DFT results

* elementary step CH3CCH* + * → CH2CCH* + H* on Mo(321): rev-vdW-DF2 C-H bond length in the transition state (breaking bond) 1.56 Å, abs(ν_imag) at the TS, rigid slab 1027 1/cm, net charge on the adsorbate at the saddle point (Bader partitioning) -1.29 e, zero-point energy correction to the forward activation energy -0.14 eV
* elementary step CH3C(O)CCHC(CCH)CH(CH)CH2* + * → CH3C(O)CCHC(CCH)CH(C)CH2* + H* on Ru(10-15): rev-vdW-DF2 C-H bond length in the transition state (breaking bond) 1.59 Å, abs(ν_imag) at the TS, rigid slab 751 1/cm, net charge on the adsorbate at the saddle point (Bader partitioning) -1.81 e, zero-point energy correction to the forward activation energy -0.11 eV
* reaction CCCHO* + O* → CCCO* + OH* on the Rh(211) surface: rev-vdW-DF2 C-H bond length in the transition state (breaking bond) 1.50 Å, forming H-O bond distance at the TS 1.13 Å, abs(ν_imag) at the TS, rigid slab 829 1/cm, net charge on the adsorbate at the saddle point (Bader partitioning) -1.28 e, zero-point energy correction to the forward activation energy -0.16 eV
* reaction CHCHCHCCHO* + O* → CCHCHCCHO* + OH* on the Ir(111) surface: rev-vdW-DF2 C-H bond length in the transition state (breaking bond) 1.40 Å, forming H-O bond distance at the TS 1.24 Å, abs(ν_imag) at the TS, rigid slab 1555 1/cm, net charge on the adsorbate at the saddle point (Bader partitioning) -1.19 e, zero-point energy correction to the forward activation energy -0.14 eV
* the reaction Ni(tmeda)Cl2* → Ni(CH3N(CH2)CH2CH2N(CH3)CH3)Cl2* + H* on Ni/Si-terminated NiSi(111) precovered with 2.6 Si per nm², 1.54 nm² cell, tmeda: tetramethylethylenediamine: rev-vdW-DF2 C-H bond length in the transition state (breaking bond) 2.07 Å, abs(ν_imag) at the TS, rigid slab 514 1/cm, net charge on the adsorbate at the saddle point (Bader partitioning) -0.52 e, zero-point energy correction to the forward activation energy -0.20 eV
* CH3CCH2_ads → CH2CCH2_ads + H_ads on aluminum-terminated RuAl(100): rev-vdW-DF2 C-H bond length in the transition state (breaking bond) 1.65 Å, abs(ν_imag) at the TS, rigid slab 985 1/cm, net charge on the adsorbate at the saddle point (Bader partitioning) -1.81 e, zero-point energy correction to the forward activation energy -0.19 eV
* *CH2 → *CH + *H on C54-TiSi2(111) (Si-terminated): rev-vdW-DF2 C-H bond length in the transition state (breaking bond) 1.67 Å, abs(ν_imag) at the TS, rigid slab 972 1/cm, net charge on the adsorbate at the saddle point (Bader partitioning) -1.77 e, zero-point energy correction to the forward activation energy -0.13 eV
* Co(0001): cyclo[CH2CH2CH2CH2CH]* → cyclo[CH2CH2CH2CHCH]* + H*: rev-vdW-DF2 C-H bond length in the transition state (breaking bond) 1.44 Å, abs(ν_imag) at the TS, rigid slab 759 1/cm, net charge on the adsorbate at the saddle point (Bader partitioning) -0.33 e, zero-point energy correction to the forward activation energy -0.11 eV
* CH3CH2CH3_ads → CH3CH2CH2_ads + H_ads on aluminum-terminated Al3Ta(110): rev-vdW-DF2 C-H bond length in the transition state (breaking bond) 1.67 Å, abs(ν_imag) at the TS, rigid slab 1187 1/cm, net charge on the adsorbate at the saddle point (Bader partitioning) -0.98 e, zero-point energy correction to the forward activation energy -0.18 eV
* elementary step CH3CH(CH3)NC(CH3)NC(CH2)CH3* + * → CH3CH(CH2)NC(CH3)NC(CH2)CH3* + H* on Cu(111): rev-vdW-DF2 C-H bond length in the transition state (breaking bond) 1.79 Å, abs(ν_imag) at the TS, rigid slab 814 1/cm, net charge on the adsorbate at the saddle point (Bader partitioning) -0.68 e, zero-point energy correction to the forward activation energy -0.20 eV
* CH3C(CH2)NC(CH3)NCCH3* dissociation to CH3CNC(CH3)NC(CH2)CH2* + H* on Ni-terminated δ-Ni2Si(100) (cell axes ordered b < a < c): rev-vdW-DF2 C-H bond length in the transition state (breaking bond) 1.71 Å, abs(ν_imag) at the TS, rigid slab 679 1/cm, net charge on the adsorbate at the saddle point (Bader partitioning) -0.93 e, zero-point energy correction to the forward activation energy -0.19 eV